First-principles data

Si on Ga's site with added H near the interface of Al2O3 on Al0.25Ga0.75N(0001) (interface 1 (Al2O3 on Ga-polar Al0.25Ga0.75N(0001)), 3.4 Å into the Al0.25Ga0.75N) was studied in hybrid DFT (HSE06) (remark: one site in one model; shallow levels aren't counted; the passivant doesn't stay bonded at the defect), where its charge state with minimum formation energy at the Al0.25Ga0.75N VBM equals 2 e and its stable defect charge state at E_F = E_C of Al0.25Ga0.75N equals 0.00 e.

Within rev-vdW-DF2, the reaction IrCp(CO)2* + O* → Ir(cyclo[CCHCHCHCH])(CO)2* + OH* on Ir(211) precovered with 7.7 O per nm² (1.82 nm² cell) is found to have a stretched C-H bond length in the TS geometry (bond breaking) of 1.33 Å, a d_TS(H-O), forming bond of 1.27 Å, an absolute value of the transition-state imaginary frequency, frozen slab of 1238 cm^-1, a net charge on the adsorbate at the saddle point (Bader partitioning) of -0.43 e and a ZPVE correction to the forward barrier height of -0.14 eV.

Within r²SCAN with a full core hole, an O atom (neighbours Ga at 1.87 Å (which has 4 O), Zn at 1.96 Å (4 O), Zn at 1.99 Å (4 O), Ga at 2.21 Å (5 O)) in amorphous Ga-Zn oxide (Ga:Zn = 1:5) (defect-free, quenched sample 6, 1 eV broadening, energy scale calibrated to ZnO's measured peak) (remark: such values missed their lab check; a learned potential made the glass) is found to have a X-ray absorption onset E_onset at the O K edge (0.25 Mb criterion) of 532.41 eV, a spectral centroid E_c of the oxygen K-edge absorption in the range 528 to 548 eV of 538.60 eV, a X-ray absorption peak energy E_p (O K edge, 1st of 3 peaks) of 535.7 eV, an absorption peak position E_peak at the O K edge (peak 2 of 3) of 540.7 eV and an energy position of peak 3 of 3 in the O K-edge absorption spectrum of 546.4 eV.

Within DD-r²SCAN, V_Hf–V_O in monoclinic HfO2 (O site type: 3 × Hf at mean 2.08 Å, spin polarization 0 μB at q = -2 and 1 μB at q = -3, metastable minimum used for q = -3) (remark: such values missed their lab check) is found to have a structural relaxation energy of the q = -2 state from the atomic positions of the q = -3 state of 1.51 eV, a Huang–Rhys factor S for relaxation in charge state -2 from the geometry of charge state -3 of 50, an effective phonon energy ħΩ in charge state -2, along the -2/-3 configuration coordinate of 26 meV and an effective phonon energy ħΩ in charge state -3, along the -2/-3 configuration coordinate of 26 meV.

Within DD-PBE0 on HSE06 geometries, Al_Hf–W_Hf in ordered Hf0.5Zr0.5O2 [Pc, monoclinic] (polar orthorhombic phase, Hf and Zr in alternate (001) planes, charge -2, spin 3/2, about C1 symmetry, nucleus: Zr with 7 O at 2.04 to 2.24 Å, 3.39 Å from the atom with the most spin) is found to have a local spin population from Voronoi analysis of 0.009 electrons.

Within PBEsol on HSE06 geometries, Fe on Ga's site in beta-Ga2O3 [C2/m] (charge -1, spin 2, on the Ga site with 6 O at a mean 2.00 Å, about Cs symmetry, nucleus: O with 2 Ga at 1.80 to 1.89 Å and 1 Fe at 2.08 Å, 2.08 Å from the atom with the most spin, mean of 2 alike) is found to have a ¹⁷O Fermi contact term of -11.7 MHz, an electron–nuclear dipolar coupling constant T for ¹⁷O (A∥ = A_iso + 2T) of -2.12 MHz, a ¹⁷O quadrupolar coupling constant C_Q of -4.09 MHz and a local spin population from Voronoi analysis of 0.080 electrons.

Within PBEsol on HSE06 geometries, Ti_Zr–V_O in monoclinic ZrO2 (charge -1, spin 1/2, on the O site with 3 Zr at a mean 2.09 Å, about C1 symmetry, nucleus: O with 3 Zr at 2.12 to 2.26 Å and 1 Ti at 2.18 Å, 2.18 Å from the atom with the most spin) (remark: the sign means little, as η is near 1) is found to have a ¹⁷O quadrupolar coupling constant C_Q of 0.69 MHz.

Within DD-r²SCAN, Ag_Si in alpha-quartz SiO2 [P3221, trigonal] (net spin moment: 1 μB for charge 0, 0 μB for charge -1) (remark: a lower electronic state was found; such values missed their lab check) is found to have a vertical emission energy for radiative electron capture at charge state 0 of 4.26 eV, a vertical defect-to-conduction-band transition energy, initial charge -1 of 8.23 eV, a vertical PL energy, valence band hole captured by the defect at q = -1 of 2.35 eV and an optical ionization energy (vertical) for hole detrapping from charge 0 of 6.32 eV.

The band of the antisymmetric N-C stretch of CH3 bonded to N (the higher in wavenumber of 2 such; one mode per cell) at the reacting site after the step SiMe2(NMe2)2 → SiMe2(NMe2)* + NMe2* on bare α-Al2O3(0001) (1.4 nm² cell) was studied in DFT-PBEsol (remark: other bonds also changed, which the equation doesn't show; the product may have lower forms), where its mean bond length ⟨r⟩ of the stretching bonds equals 1.441 Å.

A Cl atom (in Cl3Si; bonded to Si) of the adsorbed product of the step SiCl4 → SiCl3* + Cl* on clean (0001) surface of ruthenium (at a coverage of 0.99/nm²) was studied in RPBE ΔSCF on r²SCAN+rVV10 geometries (remark: not checked against measurements; the product may have lower forms), where its BE(Cl 2p3/2) + Φ(adsorbate-free surface) − BE(Cl 2p3/2, Cl bonded to Si in SiCl4 gas) equals -2.59 eV.

rock salt Al0.67Sc0.33N with Zn on 4.17% of the cation sites and Si on 4.17% of the cation sites (stress-free, one quasi-random Al28Sc16Si2Zn2N48 cell) was studied in DFT (LDA) (remark: the same calculation in r2SCAN+rVV10 missed its lab check), where its E − E_wz equals 44.9 meV per formula unit.

Within DFT (r2SCAN), an extra Ni atom in amorphous MgAl2O4 (charge +1, Fermi level at mid-gap, mean over cells' lowest sites) (remark: not checked against measurements; a learned potential made the glass) is found to have an insertion energy relative to bulk Ni of 1.60 eV and a solution energy relative to a free Ni atom of -2.99 eV.

AlH(CH3)2* → AlH(CH3)* + CH3* on F-precovered, Al-terminated Al3Ti(110) (15.0 F/nm²) (lateral cell area: 1.4 nm²) was studied in harmonic transition-state theory on r²SCAN+rVV10//rev-vdW-DF2 (remark: the same calculation in rev-vdW-DF2 missed its lab check on clean surfaces' barriers; the layer has a lower arrangement that the search missed; the barrier may be too high, as the path starts above the reactants' lowest state; the saddle has no imaginary mode on a rigid slab; the surface itself rearranges; the layer rearranges into a higher form than its reference, and a lower one may exist; may include a further rebuilding of the surface; the saddle is mainly another motion than the bond's breaking), where its base-10 logarithm of the reaction probability per incident gas molecule at 300 °C, if not blocked by the layer equals -11.2.

the aqueous hydrolysis of the Si-O bond of Si(NH2)(OH)2-OSiH3 (SiON cluster model) assisted by NH3 (3 extra explicit H2O, [etchant] = 1 M, associative pathway) was studied in r²SCAN-D4/SMD//B3LYP-D4 (remark: this method missed its lab check; the change with temperature is unreliable; probably overstates the barrier, as another protonated group would leave first), where its lg(k/s⁻¹) per bond from Eyring theory at 80 °C and c(etchant) = 1 mol/L equals 5.0.

Within r²SCAN+rVV10, rock salt-type AlN:Ca,Ge (4.17% Ca, 4.17% Ge, relative to all cations) (fully relaxed Al44Ca2Ge2N48 supercell, one special quasi-random structure) (remark: not checked against measurements) is found to have a lattice parameter a of 4.080 Å.

Within HSE06 on r²SCAN geometries, a Ga atom (neighbours O at 1.85, 1.88, 1.90 and 1.94 Å; nearest metal Ga at 2.87 Å; 3.09 Å from the defect) at interstitial H (charge +1; as a hydroxyl; nearest metals Ga at 2.4 Å, Zn at 2.5 Å, Ga at 3.0 Å, Ga at 3.1 Å and Ga at 3.2 Å) in amorphous Ga-Zn oxide (Ga:Zn = 5:1) (remark: such values missed their lab check; a learned potential made the glass) is found to have a ⁷¹Ga quadrupolar coupling constant C_Q of 33.8 MHz and an asymmetry parameter η of the electric field gradient tensor of 0.14.